SevenNet-l3i5 (machine-learned potential) run on YGaAl6O12 [P1] finished: enthalpy of formation = -2.86 eV per atom